Calculated properties

an intermediate of the gas-phase ligand exchange MoH2(EtCp)2 + AlH3 → MoH3(EtCp) + AlH2(EtCp) (singlet, with both the old and the new bonds) was studied in PBE0-D3(BJ)//ωB97X-D3(BJ) (remark: not checked against measurements), where its ΔH(298 K) relative to separated reactants equals -8.3 kJ/mol.

the product complex of the gas-phase ligand exchange Rh(CH2CHCH2)3 + TiCl4 → Rh(CH2CHCH2)2Cl + Ti(CH2CHCH2)Cl3 (singlet) was studied in r2SCAN-D4//ωB97X-D3(BJ) (remark: not checked against measurements), where its ΔH(298 K) relative to separated reactants equals -5.6 kJ/mol.

an intermediate of the gas-phase oxidative addition Ru(acac)2(CO) + HI → RuH(acac)2I(CO) (singlet, with both the old and the new bonds; acac: acetylacetonate) was studied in r2SCAN-D4//ωB97X-D3(BJ) (remark: not checked against measurements), where its ΔH(298 K) relative to separated reactants equals -59.0 kJ/mol.

the product complex of the gas-phase ligand exchange Al(CH3CH(CH3)O)(CH3)2 + GeH4 → AlH(CH3)2 + GeH3OCH(CH3)2 (singlet) was studied in PW6B95-D3(BJ)//ωB97X-D3(BJ) (remark: not checked against measurements), where its ΔH(298 K) relative to separated reactants equals 17.4 kJ/mol.

the reactant complex of the gas-phase abstraction RuCl4 + CH3 → RuCl3 + CH3Cl (doublet) was studied in ωB97M-V//ωB97X-D3(BJ) (remark: not checked against measurements; a ground state's spin is unsure), where its ΔH(298 K) relative to separated reactants equals -89.4 kJ/mol.

the reactant complex of the gas-phase ligand exchange GeH3Cl + AlH3 → GeH4 + AlH2Cl (singlet) was studied in PBE0-D3(BJ)//ωB97X-D3(BJ) (remark: not checked against measurements), where its ΔH(298 K) relative to separated reactants equals -44.3 kJ/mol.

Within ωB97M-V//ωB97X-D3(BJ), the product complex of the gas-phase silylation Ni(CH2CHCH2)Cp + SiHCl3 → Ni(SiCl3)Cp + CH3CHCH2 (singlet) (remark: not checked against measurements) is found to have a ΔH(298 K) relative to separated reactants of -100.2 kJ/mol.

the complex of AlH(CH3)2 with atomic bromine that precedes the gas-phase abstraction yielding Al(CH3)2 and HBr (doublet) was studied in r2SCAN-D4//ωB97X-D3(BJ) (remark: not checked against measurements), where its ΔH(298 K) relative to separated reactants equals -154.1 kJ/mol.

Within ωB97M-V//ωB97X-D3(BJ), the reactant complex of the gas-phase abstraction Cu(P(CH3)3)(acac) + OH → Cu(CH3C(O)CHC(CH2)O)(P(CH3)3) + H2O (doublet; acac: acetylacetonate) (remark: not checked against measurements) is found to have a ΔH(298 K) relative to separated reactants of -191.9 kJ/mol.

Within ωB97M-V//ωB97X-D3(BJ), the product complex of the gas-phase ligand exchange Sc(Me-amd)Cp2 + AlCl3 → ScCp2Cl + Al(Me-amd)Cl2 (singlet; Me-amd: N,N'-dimethylacetamidinate) (remark: not checked against measurements) is found to have a ΔH(298 K) relative to separated reactants of -185.5 kJ/mol.

Within PW6B95-D3(BJ)//ωB97X-D3(BJ), the product complex of the gas-phase abstraction Cu(hfac)(cod) + OH → Cu(cyclo[CH2CH2CHCHCH2CHCHCH])(hfac) + H2O (doublet; cod: 1,5-cyclooctadiene, hfac: hexafluoroacetylacetonate) (remark: not checked against measurements) is found to have a ΔH(298 K) relative to separated reactants of -164.7 kJ/mol.

Within ωB97M-V//ωB97X-D3(BJ), the reactant complex of the gas-phase ligand exchange AlH(CH3)2 + BBr3 → AlH(CH3)Br + BBr2CH3 (singlet) (remark: not checked against measurements) is found to have a ΔH(298 K) relative to separated reactants of -128.1 kJ/mol.

the product complex of the gas-phase protolysis Rh(hfac)(CO)2 + H2O2 → Rh(OOH)(CO)2 + Hhfac (singlet; Hhfac: hexafluoroacetylacetone (enol), hfac: hexafluoroacetylacetonate) was studied in r2SCAN-D4//ωB97X-D3(BJ) (remark: not checked against measurements), where its ΔH(298 K) relative to separated reactants equals 44.2 kJ/mol.

the product complex of the gas-phase reaction Si(CH3)3(NHSi(CH3)3) + Si(NH2)(OSiH3)3 → Si(CH3)3(NH2) + Si(CH3)3(NHSi(OSiH3)3) (singlet; second reactant: a molecular model of an amino group on oxide; surface modeled: silicon oxynitride) was studied in r2SCAN-D4//ωB97X-D3(BJ) (remark: not checked against measurements), where its ΔH(298 K) relative to separated reactants equals -39.6 kJ/mol.

Within r2SCAN-D4//ωB97X-D3(BJ), the reactant complex of the gas-phase oxidative addition Rh(MeCp) + CH3OH → RhH(CH3O)(MeCp) (triplet) (remark: not checked against measurements) is found to have a ΔH(298 K) relative to separated reactants of -78.0 kJ/mol.

Within PBE0-D3(BJ)//ωB97X-D3(BJ), the reactant complex of the gas-phase protolysis Cu(dmap)2 + CH3OH → Cu(CH3O)(dmap) + Hdmap (doublet; Hdmap: 1-dimethylamino-2-propanol, dmap: 1-dimethylamino-2-propoxide) (remark: not checked against measurements) is found to have a ΔH(298 K) relative to separated reactants of -48.2 kJ/mol.

Within r2SCAN-D4//ωB97X-D3(BJ), the product complex of the gas-phase ligand exchange W(CH3)6 + AlH3 → WH(CH3)5 + AlH2(CH3) (singlet) (remark: not checked against measurements) is found to have a ΔH(298 K) relative to separated reactants of -178.5 kJ/mol.

Within PBE0-D3(BJ)//ωB97X-D3(BJ), the gas-phase InCl3 + SiH(CH3)3 ligand-exchange product complex before dissociation into InHCl2 and SiCl(CH3)3 (singlet) (remark: not checked against measurements) is found to have a ΔH(298 K) relative to separated reactants of -75.0 kJ/mol.